{"compound": "tetragonal AuCs2K3O2Te", "space_group": "P-4m2, tetragonal", "method": "LDA", "remark": "doubtful", "hole mass (harmonic mean over directions) [m_e]": 1.400}
{"compound": "orthorhombic AuH3Rb4", "space_group": "Fmmm, orthorhombic", "method": "PBEsol", "hole mass (harmonic mean over directions) [m_e]": 0.954}
{"compound": "rhombohedral CdSe7Zn6", "space_group": "R3m, rhombohedral", "system": "(0001)-plane biaxial strain: -0.75%", "method": "r2SCAN", "hole mass (harmonic mean over directions) [m_e]": 0.445, "energy relative to the unstrained cell [meV/atom]": 1.028, "mean in-plane stress, positive in tension [GPa]": -0.941}
{"compound": "RbCd4P2As", "space_group": "R-3m", "method": "mBEEF", "remark": "doubtful: the gap is so narrow that the bands may be inverted", "hole mass (harmonic mean over directions) [m_e]": 0.065}
{"compound": "orthorhombic beryllium chloride", "space_group": "Ibam, orthorhombic", "system": "at the lattice parameters of BeBr2", "method": "LDA+SOC", "hole mass (harmonic mean over directions) [m_e]": 3.433}
{"compound": "monoclinic CdMnS2", "space_group": "Cm, monoclinic", "system": "(100)-plane biaxial strain: +1%", "method": "PBEsol", "remark": "doubtful", "hole mass (harmonic mean over directions) [m_e]": 0.641}
{"compound": "monoclinic Pb5S5Se2Zn2", "space_group": "Cm, monoclinic", "method": "r2SCAN", "hole mass (harmonic mean over directions) [m_e]": 0.635}
{"compound": "trigonal HgMg5S4Se2", "space_group": "P3m1, trigonal", "method": "LDA", "hole mass (harmonic mean over directions) [m_e]": 0.447}